interstitial O in loosely packed, low-density amorphous InGaZnO₄ (5.24 g/cm³), where the defect of charge 0 is a peroxide species, first O coordinated to Zn at 2.11 Å and In at 2.21 Å, second to Ga at 1.90 Å and In at 2.25 Å | HISS (remark: a learned potential made the glass; not checked against measurements, and a related check on crystals missed; a single hole may be bound too weakly; one site in one model) | (0/1−) acceptor level below the conduction band 1.07 eV | (1−/2−) double acceptor level below the conduction band 1.58 eV | (0/1−) acceptor level above the valence band 2.15 eV | (1−/2−) double acceptor level above the valence band 1.64 eV
amorphous SiO₂ with 4.1×10¹⁴ OH/cm², reaction O-H* + Ru(cymene)(chd) → O-Ru(cymene)(chd·H)* (Ru(cymene)(chd) = (1,3-cyclohexadiene)(p-cymene)ruthenium) at a full inhibitor layer of bis(dimethylamino)dimethylsilane (bound by SiMe2(NMe2)2 + H* → SiC4H12N* + C2H7N; 2.1 per nm²), A = 1.45 nm² per cell | r2SCAN+rVV10 (remark: not checked against measurements; an unconfirmed saddle; one patch of a glass that a learned potential made; the slab has a lower form) | apparent activation energy relative to the separated reactants 0.79 eV | activation barrier from the adsorbed state 1.62 eV | shift of the transition-state energy by the inhibitor, inhibited less uninhibited surface, each at its best site 1.42 eV